DFT results

r2SCAN meta-GGA gives a technetium substitutional on silicon (Tc_Si) in alpha-quartz silica (lowest-energy structure taken separately for each charge) (remark: the spin is unsure; the supercell may bias an open shell's anisotropy; not checked against measurements) a dE_f/dε for biaxial strain in the (001) plane, tension positive, q = 0 of -19 meV/%, a rate of change of the formation energy with uniaxial-stress tensile strain along [100], q = 0, lowest value over orientations of -11 meV/% and a maximum ∂E_form/∂ε over orientations, uniaxial tension along [100] with lateral relaxation, charge state 0 of -3 meV/%.